Computed values

formula; space group; system; functional; remark; result
Sr2Sc2O5; P4/mmm; -; SevenNet-l3i5+D3(BJ) (machine-learned potential); -; min. optical phonon freq. at Γ (imag. as negative) 13.16 cm-1
C5H6O2; P21/c; at 3 gigapascals; rVV10; -; min. optical phonon freq. at Γ (imag. as negative) 58.47 cm-1
SrCu2GeSe4; P3221; -; MACE-MPA-0+D3(BJ) (machine-learned potential); -; min. optical phonon freq. at Γ (imag. as negative) 28.88 cm-1
Co2CuAl; P4/mmm; -; GGA-PBEsol; -; min. optical phonon freq. at Γ (imag. as negative) 153.4 cm-1
COS; R3m; -; optB88-vdW; -; min. optical phonon freq. at Γ (imag. as negative) 83.36 cm-1
FeSnPb; Ima2; -; PET-OMat-S (machine-learned potential); -; min. optical phonon freq. at Γ (imag. as negative) 72.75 cm-1
K2Na2PoSe; P4/nmm; -; PET-MAD-S 1.6+D3(BJ) (machine-learned potential); -; min. optical phonon freq. at Γ (imag. as negative) 23.57 cm-1
TaZn7; Fm-3m; -; PET-OMAD-S (machine-learned potential); -; min. optical phonon freq. at Γ (imag. as negative) 24.20 cm-1
ZrV2C; Cmcm; -; PET-OMat-S (machine-learned potential); -; min. optical phonon freq. at Γ (imag. as negative) 149.1 cm-1
Ba6Pt5O15; R32; -; GGA-PBEsol; -; min. optical phonon freq. at Γ (imag. as negative) -258.3 cm-1
C5H8Se3; C2/c; -; rVV10; -; min. optical phonon freq. at Γ (imag. as negative) 22.22 cm-1
NaCuHgSnTe4; I-4; -; SevenNet-0 (machine-learned potential); -; min. optical phonon freq. at Γ (imag. as negative) 29.00 cm-1
Ba2YNbO6; Fm-3m; -0.5% uniaxial strain along [111]; GGA-PBEsol; -; "min. optical phonon freq. at Γ (imag. as negative) -104.7 cm-1; average high-frequency dielectric constant 4.878; directionally averaged long-wavelength refractive index 2.209; signed birefringence (n_ε − n_ω) -0.001"
La2GaAl2Sb; P-6m2; -; PET-MAD-S 1.6 (machine-learned potential); -; min. optical phonon freq. at Γ (imag. as negative) 48.42 cm-1
Mg3Sc2O6; R3m; -; SevenNet-l3i5 (machine-learned potential); -; min. optical phonon freq. at Γ (imag. as negative) 78.42 cm-1
FrAg2CuTe2; C2/m; -; GAM; doubtful: it relaxed to a cell whose proportions differ from the given one's by over 8%; min. optical phonon freq. at Γ (imag. as negative) 33.64 cm-1